Calculated properties

compound & space group & system & theory & remark & result \\
\hline
vitreous GeSe & - & one He atom, at the bottleneck of one simulation cell, centered 1.94 Å from the nearest atom of the unperturbed glass, shortest guest–host contact He···Ge 2.47 Å & rev-vdW-DF2 on r2SCAN+rVV10 geometries & not checked against measurements; a learned potential made the glass & permeation barrier (highest point on the lowest-barrier path through the glass, relative to the free gas) 0.68 eV; diffusion barrier (highest point on the lowest-barrier path through the glass, relative to the lowest-energy site) 0.45 eV \\
H_i in a-In-Si-O (In:Si = 5:1) & - & mean across samples & HISS & a learned potential made the glass; the activation energy is too high, to judge by measurements on In-Ga-Zn oxides & long-range migration barrier from the lowest-energy site, charge state +1 1.50 eV \\
hydroxylated α-Al2O3(0001), with 15.3 bridging OH per nm² & - & band of the rock of CH3 bonded to Si (mixed with the antisymmetric Si-C stretch of CH3 bonded to Si; the 3rd highest in wavenumber of 3 such; 2 modes per cell) at the reacting site before the step O-SiMe3* + TiCl4 → O-TiCl3* + SiMe3Cl (earlier: SiMe3(NMe2) binds at O-H and loses NMe2 as HNMe2), 1.4 nm² cell & r2SCAN+rVV10 & such values missed their lab check in r2SCAN+rVV10 & intensity-weighted average harmonic wavenumber 659 cm-1 \\
interstitial H in amorphous Ga-Sn-Zn oxide (Ga:Sn:Zn = 1:2:4) & - & - & HISS & a learned potential made the glass; leaves out levels buried in the valence band & std. dev. over sites of the occupied H KS level, charge -1 0.38 eV \\
SiH3CH3* → SiH2CH3* + H* on Si-terminated C54-TiSi2(111) with preadsorbed N(CH3)2 at 3.7 nm⁻² & - & A = 1.36 nm² & harmonic transition-state theory on r2SCAN+rVV10//rev-vdW-DF2 & the same calculation in rev-vdW-DF2 missed its lab check on clean surfaces' barriers; the barrier may be too high, as the path starts above the reactants' lowest state; the layer rearranges into a higher form than its reference, and a lower one may exist & log10(kf/s⁻¹) at 200 °C 3.4; log10(kf/s⁻¹) at 300 °C 4.7; log10(kf/s⁻¹) at 400 °C 5.6; log10 of the site-normalized backward rate constant in s⁻¹ at unit coverages, 300 °C 4.8; log10 of the reactive sticking probability at 300 °C, assuming no blocking by the layer -8.0 \\
MoP & P-6m2 & Ni at the P position (NiP), chemical potentials bounded by the elemental phases or spontaneous vacancy formation, competing compounds not considered & optB86b-vdW on r2SCAN geometries & not checked against measurements & defect formation energy of dissolved Ni, Mo-rich chemical potentials, bulk Ni reference 1.08 eV; defect formation energy of dissolved Ni, P-rich chemical potentials, bulk Ni reference 2.46 eV \\
gaseous Ni(dmap) & - & name: (1-dimethylamino-2-propoxo)nickel & binary-encounter-Bethe (BEB) theory on G0W0 levels//ωB97X-D3(BJ) & not checked against measurements & total cross section for ionization by electron impact at 50 eV 21.9 Å²; total cross section for ionization by electron impact at 70 eV 23.6 Å²; total cross section for ionization by electron impact at 100 eV 23.7 Å²; total cross section for ionization by electron impact at 200 eV 19.9 Å²; total cross section for ionization by electron impact at 500 eV 12.5 Å²; total cross section for ionization by electron impact at 1000 eV 7.81 Å² \\
the gas-phase reaction MoH2Cp2 + Si(NH2)4 → MoH(NHSi(NH2)3)Cp2 + H2 & - & second reactant: a molecular model of an amino group; surface modeled: silicon nitride & PW6B95-D3(BJ)//ωB97X-D3(BJ) & not checked against measurements & Δ‡H at 298 K (singlet PES, referenced to separated reactants) 275.8 kJ/mol \\
the reaction cyclo[C(O)CH2CH2CCHCH2CH2CH]* + O* → cyclo[C(O)CCH2CH2CHCCH2CH2]* + OH* on Pt(111) & - & - & rev-vdW-DF2 & - & length of the breaking C-H bond in the transition state 1.37 Å; forming H-O bond distance at the TS 1.26 Å; TS imaginary mode frequency with a frozen slab (absolute value) 1384 cm-1; Q_ads^TS (Bader, net) -0.71 e; ΔE_ZPE‡ for the forward reaction -0.15 eV \\
amorphous mixed oxide of indium, gallium and zinc in the atomic proportions 2:1:1 & - & Zn atom (bonded to 3 O; 3.90 Å from the defect) at an O vacancy holding one H (charge -1; as H on metal; the missing O was bonded to 1 In, 1 Ga and 1 Zn; nearest metals Ga at 1.5 Å, In at 1.9 Å, Zn at 2.4 Å, Ga at 3.4 Å and Ga at 3.6 Å) & r²SCAN & such values missed their lab check; a learned potential made the glass; it may ionize in a larger cell; metals trap two of the electrons, and in HSE06 such forms are almost never as stable as charge +1 & ⁶⁷Zn C_Q 51.5 MHz; EFG tensor asymmetry 0.57 \\
bulk InAs (F-43m) in which 3.12% of the indium sites are occupied by calcium (impurity density 5.6×10²⁰ cm⁻³) & - & without spin-orbit coupling, r2SCAN+rVV10 cell size and shape kept as before doping, periodically spaced neutral dopants & r²SCAN & the same calculation in HSE06 missed its lab check & theoretical ΔEg on doping (host-like band edges) 0.105 eV \\
amorphous mixed oxide of indium, gallium and zinc in the atomic proportions 2:3:1 & - & O atom (bonded to 2 In, 1 Ga and 1 Zn; 3.77 Å from the defect) at interstitial H (charge -1; as a hydroxyl; nearest metals Zn at 2.2 Å, In at 2.4 Å, In at 2.6 Å, In at 2.8 Å and Ga at 3.3 Å) & LAK on r2SCAN geometries & such values missed their lab check; a learned potential made the glass; metals trap two of the electrons, and in HSE06 such forms are almost never as stable as charge +1 & NQCC C_Q for ¹⁷O -3.96 MHz \\
amorphous In-Zn oxide (In:Zn = 5:1) & - & In atom (with a share of the trapped electrons; neighbours O at 2.09, 2.14, 2.16 and 2.33 Å; nearest metal In at 2.95 Å; 2.38 Å from the defect) at an O vacancy holding one H (charge -1; as H on metal; the missing O was bonded to 3 In; nearest metals In at 1.8 Å, In at 2.1 Å, In at 2.4 Å, In at 3.4 Å and In at 3.6 Å) & LAK on r2SCAN geometries & such values missed their lab check, which had only other elements; a learned potential made the glass; it may ionize in a larger cell; metals trap two of the electrons, and in HSE06 such forms are almost never as stable as charge +1; the sign means little, as η is near 1 & C_Q (e²qQ/h) of ¹¹⁵In 150 MHz; EFG tensor asymmetry 0.98 \\
GaP & F-43m & interstitial H at the Ga-core 90° Lomer dislocation, Burgers vector 1/2⟨110⟩, line along ⟨110⟩, glide plane (001), core structure: 5/7 ring, one defect per 15.4 Å of line & r²SCAN & the crystal between the cell's cores is strongly sheared & H nearest-neighbour distance at the dislocation core (q = +1) 1.69 Å; q_Löwdin(H) at the dislocation core, defect charge q = +1 -0.09 e; distance from the dislocation core center to the most stable site, q = +1 1.2 Å; excess Voronoi cell volume in the defect-free core at its preferred segregation site (charge state +1) -0.1 % \\
cassiterite (SnO2) & - & Al–Ta defect pair (AlSn–TaSn), charge +1, spin 1/2, about Cs symmetry, nucleus: O with 1 Al at 1.93 Å and 2 Sn at 2.10 Å, 2.7 Å from the atom with the most spin, mean of 2 alike & r2SCAN on HSE06 geometries & - & ¹⁷O quadrupolar coupling constant CQ 5.04 MHz; atomic spin population (Voronoi partitioning) 0.075 electrons \\
aqueous conversion of [Ge(C3H2O4)(H2O)] (trigonal pyramidal, singlet, ligand bound by 2 carboxyl O) to [Ge(C3H2O4)(H2O)2] (seesaw, singlet, ligand bound by 2 carboxyl O) & - & balanced by liquid water; ligand, in any protonation state: malonate & PBE0-D3(BJ)/SMD//B3LYP-D4 with no outer waters & not checked against measurements & standard-state Gibbs free energy change (25 °C) 10.1 kJ/mol \\
an N vacancy near the interface of amorphous Al2O3 on amorphous Si3N4 & - & 1.8 Å into the amorphous Si3N4 from interface 2, at a site bonded to 3 Si & HISS & one site in one model; shallow levels aren't counted & q(EF = E_VBM), a-Si3N4 3 e; stable charge state at the CBM of amorphous Si3N4 -1 e \\
Ge & Fd-3m & ordered alloy with B on 1 of 16 Ge sites, neutral Ge15B cell of symmetry F-43m, in shear on (111) along [11-2], other stresses relaxed & r²SCAN & on a coarse k-mesh that may miss the band edges & band gap at the r2SCAN peak stress (highest occupied to lowest unoccupied level, zero if the solute adds carriers) 0.00 eV \\
gaseous RhH(CO)2 & - & name: dicarbonylhydridorhodium & G0W0@ωB97X-D3(BJ)//ωB97X-D3(BJ) & not checked against measurements & electron binding energy of occupied level 7, numbered downward from the highest with degenerate levels taken together 16.2 eV; electron binding energy of occupied level 8, numbered downward from the highest with degenerate levels taken together 16.7 eV; electron binding energy of occupied level 9, numbered downward from the highest with degenerate levels taken together 19.1 eV; electron binding energy of occupied level 10, numbered downward from the highest with degenerate levels taken together 19.4 eV; electron binding energy of occupied level 11, numbered downward from the highest with degenerate levels taken together 35.2 eV \\
arsenic atom replacing tungsten in a free-standing 2H-WS2 monolayer & - & - & HSE & such sites, shapes and spins missed their lab check & N_↑ − N_↓ (q = +1) 0.0 μB; nearest-neighbor distance of the As atom (to S) in the +1 charge state 2.39 Å; atomic charge of As by Bader partitioning, total charge +1 0.79 e; N_↑ − N_↓ (q = 0) 1 μB; nearest-neighbor distance of the As atom (to S) in the 0 charge state 2.39 Å; atomic charge of As by Bader partitioning, total charge 0 0.84 e \\
free-standing (101) slab of tetragonal (P42/nmc) ZrO2 with 6 cation layers & - & indexed to lattice parameters 3.6, 3.6 and 5.2 Å, clean slab, each 45 Å² surface cell containing 1 O vacancy and 2 Dy on second-cation-layer Zr sites & r2SCAN+rVV10 & not checked against measurements & solution energy per Dy, taking up bixbyite Dy2O3 and giving off monoclinic ZrO2 -0.570 eV per Dy; Δ(E_vac,near − E_vac,far) on doping (faces near to and far from the dopants) -1.02 eV \\
gaseous SnMe3(GeH3) & - & name: (germyl)trimethyltin & binary-encounter-Bethe (BEB) theory on G0W0 levels//ωB97X-D3(BJ) & not checked against measurements & kiz (Maxwellian, Te = 2 eV) 6.2e-16 m³/s; kiz (Maxwellian, Te = 3 eV) 4.9e-15 m³/s; kiz (Maxwellian, Te = 5 eV) 3.1e-14 m³/s; kiz (Maxwellian, Te = 10 eV) 1.5e-13 m³/s \\
AlI3(ad) → AlI2(ad) + I(ad) on Al/Sc-terminated Al3Sc(111) precovered with 7.7 × 10¹⁴ Br atoms/cm² & - & A = 1.16 nm² & harmonic transition-state theory on optB88-vdW//rev-vdW-DF2 & the same calculation in rev-vdW-DF2 missed its lab check on clean surfaces' barriers; may be too fast, as any rise to the separated fragments isn't counted & log10(kf/s⁻¹) at 200 °C -3.9; log10(kf/s⁻¹) at 300 °C -1.0; log10(kf/s⁻¹) at 400 °C 1.0; log10 of the reactive sticking probability at 300 °C, assuming no blocking by the layer -11.2 \\
amorphous In-Zn oxide (In:Zn = 2:1) & - & O atom (bonded to 3 In and 1 Zn; 2.87 Å from the defect) at interstitial H (charge -1; as H on metal; nearest metals Zn at 1.7 Å, In at 2.1 Å, In at 2.2 Å, In at 3.0 Å and In at 3.0 Å) & r²SCAN & such values missed their lab check; a learned potential made the glass; usually not the lowest form at this charge & NQCC C_Q for ¹⁷O -1.82 MHz; EFG tensor asymmetry 0.66 \\